Calculated properties

| Formula | Space group | Method | Remark | Result |
|---|---|---|---|---|
| Y2Pd5Cu | Pbam | r²SCAN | - | avg. Im ε_inter for λ from 800 to 2500 nm 5.2 |
| TmCdInCl6 | P-31c | r2SCAN+rVV10 shifted to the HSE06 gap | 4f levels left out | energy at which direct absorption first reaches 1 per micrometre 3.98 eV; theoretical absorption onset energy minus bandgap 0.16 eV; energy at which direct absorption first reaches 10 per micrometre 4.43 eV; α_direct at λ = 589 nm 0.00 per μm; photovoltaic efficiency limit of a 0.5 μm film from direct optical transitions 0.1 % |